DFT results

With PET-OMat-S (machine-learned potential), we obtain for tetragonal WMoAgAl$_{5}$ (No. 123) (remark: without LO-TO splitting) a highest zone-center phonon frequency of 342 cm-1.